Computed values

Compound, Space group, Case, Theory, Remark, Result
cubic MgHf3N4 (magnesium hafnium nitride), "Pm-3m, #221", -, HISS, -, frequency of the lowest Γ-point optical mode (negative values denote imaginary frequencies) 148.4 cm^-1
Be2ZnHgS4, P-42m, "+1% biaxial strain in the (001) plane, other dimensions held", DFT-r2SCAN, -, ε(0) 10.4
Ba2SnO4, P21/m, at 4 GPa, DSH, -, computed energy band gap 6.21 eV
tetragonal CdHgZn2Se4 (cadmium mercury zinc selenide), "P-42m, #111", -, DFT-HSE06, -, volume 26.0 Å³ per atom
Zn3CdSn8, Pm-3m, -, DFT-PBEsol, -, volume 25.3 Å³ per atom
monoclinic K4H4TeSSe2, "Cm, #8", -, DFT-PBEsol, -, isotropic aggregate V_S 1.412 km/s; Debye temperature derived from elastic moduli 160.1 K
BaSrSi, Pnma, -, DFT-PBEsol, without LO-TO splitting, highest optical phonon frequency at Γ 219 cm^-1
monoclinic Ag2CrInO4 (silver chromium indium oxide), "C2/m, #12", -, DFT-PBEsol, not the ground state, mass density 7.079 g/cm3; mean nearest-neighbour distance 2.059 Å; a-axis length 5.393 Å; b-axis lattice constant 3.126 Å; c-axis length 12.43 Å; cell angle beta (conventional cell) 90.20 deg
tetragonal MgHgSe2 (magnesium mercury selenide), "I-42d, #122", "+2% strain along the [001] axis, no transverse cell relaxation", DFT-HSE06, -, "computed direct gap E_g,dir 1.591 eV; E(ε) − E(0) 2.191 meV per atom; longitudinal stress in uniaxial tension (+) or compression (−) 1.252 GPa"
tetragonal Ta-Nb-Ir-Al compound TaNbIr4Al6, "I4/mmm, #139", -, PBEsol+SOC, -, "near-Fermi-level density of states (DOS, window half-width ≈ 0.4 eV) 0.279 states/eV per atom"
tetragonal Fe-Co-Zn compound FeCo4Zn3, "P4/mmm, #123", -, HSE12s, -, magnetic moment 1.47 μB/atom
Pd4AuIn, C2/m, -, DFT-PBEsol, without LO-TO splitting, highest optical phonon frequency at Γ 202 cm^-1
monoclinic ScGa2AlN4 (scandium gallium aluminum nitride), "P2/m, #10", -, TASK, doubtful, reciprocal of the direction-averaged inverse hole effective mass 0.601 m_0
Rb2AgCuTe2, P-6m2, -, PET-MAD-S 1.6+D3(BJ) (machine-learned potential), -, G_VRH 17.93 GPa; aggregate Young's modulus Y (VRH) 44.69 GPa; elastic stiffness coefficient c11 72.34 GPa; elastic stiffness coefficient c12 30.26 GPa; elastic stiffness coefficient c13 13.35 GPa; elastic stiffness coefficient c33 33.11 GPa
orthorhombic Zr-Ag-Al compound Zr2AgAl, "Pmmm, #47", -, MS-B86bl, -, heat of formation -0.28 eV/atom
hexagonal Sc-Ag-Ga compound ScAgGa, "P-6m2, #187", uniaxially strained by +1.5% along [1-100], HISS, -, computed energy band gap 0.00 eV
tetragonal Ta-Pt compound Ta3Pt4, "I4/mmm, #139", -, DFT-r2SCAN, -, "near-Fermi-level density of states (DOS, window half-width ≈ 0.2 eV) 0.433 states/eV per atom"
orthorhombic MgCa2S3 (magnesium calcium sulfide), "Immm, #71", -, DFT-PBEsol, -, isotropic aggregate V_S 3.998 km/s; Debye temperature derived from elastic moduli 479.9 K
orthorhombic Al3AsSb2, "Imm2, #44", -, DFT-r2SCAN, -, volume 27.2 Å³ per atom
rhombohedral LiFeF6 (lithium iron fluoride), "R-3, #148", -, evGW0@r²SCAN, -, computed energy band gap 6.49 eV
tetragonal Ga5P4Sb, "I-4m2, #119", -, PET-OMAD-S (machine-learned potential), -, volume 21.6 Å³ per atom
tetragonal Ag-Pt compound Ag2Pt5, "I4/mmm, #139", with the lattice vectors of Ag2Ru5, DFT-PBEsol, -, frequency of the lowest Γ-point optical mode (negative values denote imaginary frequencies) 50.85 cm^-1
tetragonal V-Cr compound V2Cr3, "I4/mmm, #139", +1% (110) biaxial strain, DFT-PBEsol, without LO-TO splitting, highest optical phonon frequency at Γ 331 cm^-1
trigonal Cd2HgZnS4 (cadmium mercury zinc sulfide), "P3m1, #156", -, MACE-MPA-0 (machine-learned potential), -, elastic stiffness coefficient c44 14.06 GPa; Hill-averaged Poisson ratio 0.355; polycrystalline longitudinal elastic wave velocity v_l 3.813 km/s; isotropic aggregate V_S 1.809 km/s; Debye temperature derived from elastic moduli 207.4 K
monoclinic Na2CdThTe4 (sodium cadmium thorium telluride), "P2/m, #10", -, DFT-PBEsol, -, K_0 30 GPa
hexagonal La-Au-Cu compound LaAu3Cu2, "P6/mmm, #191", -, MACE-MPA-0 (machine-learned potential), -, volume 19.4 Å³ per atom
trigonal Ga5BN6, "P3m1, #156", -, DFT-PBEsol, -, ε(0) 13.9
monoclinic Hg2Mg3ZnS6 (mercury magnesium zinc sulfide), "Cm, #8", -, DFT (LDA), -, computed energy band gap 0.82 eV
hexagonal Ta-Ru compound TaRu2, "P-6m2, #187", -, DFT-HSE06, -, heat of formation 0.04 eV/atom
rhombohedral Rh-Cu compound Rh2Cu3, "R-3m, #166", -, HSE03, -, volume 12.8 Å³ per atom
MnCoNiCd, F-43m, -, PET-OMat-S (machine-learned potential), -, frequency of the lowest Γ-point optical mode (negative values denote imaginary frequencies) 182.4 cm^-1
ZrS2, P63mc, -, r²SCAN+D3(BJ), -, "computed direct gap E_g,dir 1.830 eV"